{"compound": "cubic Ti7TaN8", "space_group": "Fm-3m", "system": "V_N migration, path: the easiest", "method": "r²SCAN on a learned potential's paths", "diffusion energy barrier [eV]": 3.13}
{"compound": "Ba2LaB18", "space_group": "P4/mmm", "system": "(001) surface, ending in half a plane of Ba over B, 4 B, B and Ba and, on the other side, ending in half a plane of Ba over B, 4 B, B and La", "method": "DFT-r2SCAN", "mean surface excess energy per unit area [J m-2]": 2.47, "mean tensile surface stress averaged over in-plane directions [N/m]": 1.1}
{"compound": "CdBeS2", "space_group": "Pna21", "system": "interstitial Be, in the growth that favours it most", "method": "r²SCAN with HSE06 band edges", "defect formation energy of the +2 charge state for EF at the valence band edge [eV]": -1.17, "defect formation energy of the +1 charge state for EF at the valence band edge [eV]": 1.16, "defect formation energy of the 0 charge state for EF at the valence band edge [eV]": 4.05, "defect formation energy of the -1 charge state for EF at the valence band edge [eV]": 7.31, "defect formation energy of the -2 charge state for EF at the valence band edge [eV]": 10.91}
{"compound": "Cs5FeO4", "space_group": "P21/c", "system": "(010) surface, ending in Cs over Cs and Cs", "method": "r²SCAN+U+rVV10", "remark": "The ionisation energy lies outside the usual range, so it may be wrong", "tensile surface stress τ averaged over in-plane directions [N/m]": 0.4}
{"compound": "CoPd", "space_group": "Cmcm", "system": "(001) surface, ending in CoPd over CoPd", "method": "DFT-r2SCAN", "tensile surface stress τ averaged over in-plane directions [N/m]": 1.1}
{"compound": "BiAuOTe", "space_group": "P4/nmm", "system": "(111) surface, ending in half a plane of Au over Bi, from the bulk band edges", "method": "DFT-HSE06", "electron affinity χ [eV]": 4.4}
{"compound": "Chevrel-phase CuMo3S4", "space_group": "P-1", "system": "(010)-oriented surface, terminated by Cu over S", "method": "DFT-r2SCAN", "work function Φ [eV]": 5.1}
{"compound": "monoclinic Mg2NbN3", "space_group": "C2/c", "system": "native N interstitial, under the most favorable growth conditions for the defect", "method": "r²SCAN with HSE06 band edges", "formation energy for EF in the middle of the band gap [eV]": 4.18}
{"compound": "2H-tin(IV) sulfide", "system": "Sn-site Al", "method": "DD-RSH-CAM", "charge-state transition level (+1/-1) referenced to the VBM [eV]": 1.08, "charge-state transition level (+1/-1) under the CBM [eV]": 1.72}
{"compound": "La2Al4O9", "space_group": "Pbam", "system": "(010) surface, ending in La over 2 O and Al, from the bulk band edges", "method": "DFT-r2SCAN", "electron affinity χ [eV]": -0.2}
{"compound": "monoclinic hafnium dioxide", "system": "Ca–Sn defect pair (Ca_Hf–Sn_Hf)", "method": "DFT-r2SCAN", "remark": "some electrons of Ca_Hf–Sn_Hf(-4) may be the host's own", "pair binding energy (Ca_Hf (q = -2) + Sn_Hf (q = -2) ⇌ (Ca_Hf–Sn_Hf) (q = -4), energy released on pairing) [eV]": -0.64}
{"compound": "CsCl-type ruthenium monosilicide", "system": "single antimony impurity atom", "method": "DFT-r2SCAN", "remark": "it replaces Si; with a chemical potential of -1.3 eV for the replaced atom", "solution enthalpy referenced to the pure solute element [eV]": 1.74}
{"compound": "tetragonal double perovskite Sr2GaSbO6", "system": "Ga-site Fe", "method": "r²SCAN with HSE06 band edges", "no. of unpaired electrons for defect charge +2": 3, "no. of unpaired electrons for defect charge +1": 4, "no. of unpaired electrons for defect charge 0": 5}
{"compound": "quartz (silicon dioxide)", "space_group": "P3221", "system": "Si-site Sn, under the most favorable growth conditions for the defect", "method": "r²SCAN with HSE06 band edges", "defect formation energy of the 0 charge state for EF at the valence band edge [eV]": 1.75, "defect formation energy of the -1 charge state for EF at the valence band edge [eV]": 7.84, "defect formation energy of the -2 charge state for EF at the valence band edge [eV]": 14.10}
{"compound": "orthorhombic Tl2TiO3", "space_group": "Pnma", "system": "(100)-oriented surface, terminated by O over TlO", "method": "DFT-r2SCAN", "surface energy per unit area [J m-2]": 0.3}
{"compound": "trigonal SrAg2S2", "space_group": "P-3m1", "system": "(10-12)-oriented surface, terminated by S over Ag", "method": "DFT-r2SCAN", "occupied surface-state energy referenced to the valence band top [eV]": 0.25, "tensile surface stress τ averaged over in-plane directions [N/m]": 0.2}
{"compound": "triclinic MgFe(CO3)2", "space_group": "P-1", "system": "(011)-oriented surface, terminated by 2 O over MgFeC2O2", "method": "r²SCAN+U", "surface energy per unit area [J m-2]": 0.6}
{"compound": "tetragonal AgGaSiS4", "space_group": "I-4", "system": "Si-site Al", "method": "r²SCAN with HSE06 band edges", "remark": "further charges may be stable", "no. of unpaired electrons for defect charge 0": 1, "no. of unpaired electrons for defect charge -1": 0.00}
{"compound": "cubic Nb2Co21B6", "space_group": "Fm-3m", "system": "(100)-oriented surface, terminated by 4 Co over 4 Co and B and, on the other side, terminated by Co5B4 over 4 Co", "method": "DFT-r2SCAN", "mean surface excess energy per unit area [J m-2]": 3.00, "mean tensile surface stress averaged over in-plane directions [N/m]": 1.6}
{"compound": "orthorhombic PrSn2", "space_group": "Cmmm", "system": "(001)-oriented surface, terminated by a half-occupied layer of Pr2Sn over 3 Sn", "method": "DFT-r2SCAN", "surface energy per unit area [J m-2]": 1.0}
{"compound": "kyanite-type Al2GeO5", "space_group": "P-1", "system": "F on O's site, site 2i at 0.32 0.12 0.32, in the growth that favours it most", "method": "r²SCAN with HSE06 band edges", "defect formation energy of the +1 charge state for EF at the valence band edge [eV]": -2.27, "defect formation energy of the -1 charge state for EF at the valence band edge [eV]": 8.70}
{"compound": "GaAl3N4", "space_group": "Pmn21", "method": "DFT-r2SCAN", "NN Al–N separation [Å]": 1.88, "NN Ga–N separation [Å]": 1.95}
{"compound": "epsilon-molybdic oxide", "system": "molybdenum–oxygen anti-site defect pair, charge: 0", "method": "r²SCAN+rVV10", "remark": "ends as another defect, in which an exchanged atom lies far from the site that it was given", "energy cost of swapping two nearby atoms [eV]": 7.25}
{"compound": "W7MoSe16", "space_group": "P-6m2", "system": "Mo vacancy, in the growth that favours it most", "method": "r²SCAN+rVV10 with HSE06 band edges", "formation energy for EF in the middle of the band gap [eV]": 3.20}